Calculated properties

Within harmonic transition-state theory on r2SCAN+rVV10//rev-vdW-DF2, Ni(CH3CH(CH3)NC(CH2)NCH(CH3)CH3)* → Ni* + CH3CH(CH3)NC(CH2)NCH(CH3)CH3* on the Si-terminated NiSi2(111) surface (remark: the same calculation in rev-vdW-DF2 missed its lab check on barriers; no saddle was found on the path) is found to have a base-10 logarithm of the forward reaction rate constant in s⁻¹ at 200 °C of 11.0, a base-10 logarithm of the forward reaction rate constant in s⁻¹ at 300 °C of 11.6, a base-10 logarithm of the forward reaction rate constant in s⁻¹ at 400 °C of 12.0 and a log10 of the site-normalized backward rate constant in s⁻¹ at unit coverages, 300 °C of 8.3.